Computed values

## trigonal rubidium potassium arsenide (RbK5As2) (space group P3m1)
PBEsol results
elastic constant C44: 5.18 GPa
Poisson's ratio (Hill average): 0.297
longitudinal speed of sound in a polycrystal: 3.072 km/s
transverse speed of sound in a polycrystal: 1.652 km/s
elastic Debye temperature: 164.2 K

## Ca3N2 (space group R-3c)
PET-MAD-S 1.6 (machine-learned potential) results
elastic constant C44: 41.41 GPa
Poisson's ratio (Hill average): 0.281
longitudinal speed of sound in a polycrystal: 6.817 km/s
transverse speed of sound in a polycrystal: 3.761 km/s
elastic Debye temperature: 475.1 K